According to DFT (r2SCAN), triclinic PZT 75/25 in P1 has a shortest Ti–O distance of 1.87 Å, a shortest Zr–O distance of 2.01 Å and a shortest Pb–O distance of 2.42 Å. At the DFT (r2SCAN) level, alpha-indium iodate shows an average vibrational frequency of the indium atoms of 167 cm⁻¹, an average vibrational frequency of the iodine atoms of 187 cm⁻¹ and an average vibrational frequency of the oxygen atoms of 413 cm⁻¹. According to r2SCAN+rVV10 and r2SCAN, N2TeS2 in C2/m has a frequency of the strongest IR mode of 57 cm⁻¹, an integrated IR intensity (strongest peak) of 1303 km/mol, a sum of infrared (IR) band intensities of 3712 km/mol and a maximum polar LO phonon wavenumber of 308 cm⁻¹. According to r2SCAN+rVV10 and r2SCAN, Al4(P2S6)3 in C2 has a position of the strongest Raman peak of 390 cm⁻¹, a percent of the area under the Raman spectrum due to the strongest band of 40, a scattering efficiency of the strongest Raman-active phonon of 2100 ×10⁻⁹ per cm per sr, a total Raman scattering efficiency of 5200 ×10⁻⁹ per cm per sr and an average ion-clamped dielectric constant of 5.70. According to HSE06+SOC, hole carriers in tetragonal Cd1 Ge2 Y2 in P4/mbm has an absolute Seebeck coefficient S(T = 900 K) at doping level N = 1e+18 cm⁻³ of 4 μV/K, an absolute Seebeck coefficient S(T = 900 K) at doping level N = 1e+19 cm⁻³ of 4 μV/K, an absolute Seebeck coefficient S(T = 900 K) at doping level N = 1e+20 cm⁻³ of 4 μV/K and an absolute Seebeck coefficient S(T = 900 K) at doping level N = 1e+21 cm⁻³ of 7 μV/K. At the DFT (r2SCAN) level, Ag2MgGeS4 in Pmn21 shows a phonon free energy at 50 K of 36 meV/atom, a phonon free energy at 100 K of 31 meV/atom, a phonon free energy at 200 K of 10 meV/atom, a phonon free energy at 298 K of -20 meV/atom, a phonon free energy at 600 K of -154 meV/atom and a phonon free energy at 1000 K of -392 meV/atom. At the HSE06+SOC level, monoclinic SiAs in C2/m shows a Seebeck coefficient at zero doping and 900 K with 1/τ(E) ∝ DOS(E) of 94 μV/K. At the DFT (r2SCAN) level, D023-ZrGa3 shows a maximum phonon frequency of 255 cm⁻¹, a phonon band centre of 153 cm⁻¹, a TD derived from the average phonon frequency of 293 K, a largest gap in the phonon spectrum of 0 cm⁻¹, a zero-point energy of 28.4 meV/atom and a constant-volume specific heat (Cv, 298 K) of 0.316 J g⁻¹ K⁻¹. At the DFT (r2SCAN) level, tetragonal Ge1 Mg1 Mn1 in P4/nmm shows a one-dimensional rms displacement of Mg atoms at 298 K of 0.104 Å, a one-dimensional rms displacement of Mn atoms at 298 K of 0.082 Å and a one-dimensional rms displacement of Ge atoms at 298 K of 0.083 Å. At the r2SCAN+SOC level, hole carriers in orthorhombic Ba1 P10 in Cmc21 shows a maximum S²σ/τ at room temperature of 9.1 ×10¹⁰ W/(m K² s), a maximum S²σ/τ at 600 K of 17 ×10¹⁰ W/(m K² s) and a maximum S²σ/τ at 900 K of 22 ×10¹⁰ W/(m K² s). At the r2SCAN+SOC level, electron carriers in monoclinic C1 Re2 Si2 Th2 in C2/m (remark: The undoped crystal's own electrons and holes change the coefficient by 10 μV/K or more up to 10²¹ per cm³ at 300 K, up to 10²¹ at 600 K and up to 10²¹ at 900 K, and the second set's often at heavier doping and lower temperature too. Those values hang on the overlap, and on giving electrons and holes the same relaxation time. r2SCAN can close a real gap. HSE06 gives these bands no gap) shows an absolute Seebeck coefficient S(T = 900 K) at doping level N = 1e+18 cm⁻³ of -7 μV/K, an absolute Seebeck coefficient S(T = 900 K) at doping level N = 1e+19 cm⁻³ of -7 μV/K, an absolute Seebeck coefficient S(T = 900 K) at doping level N = 1e+20 cm⁻³ of -10 μV/K and an absolute Seebeck coefficient S(T = 900 K) at doping level N = 1e+21 cm⁻³ of -31 μV/K. At the DFT (r2SCAN) level, C16 Zr2Ni in I4/mcm shows an average vibrational frequency of the zirconium atoms of 134 cm⁻¹ and an average vibrational frequency of the nickel atoms of 161 cm⁻¹.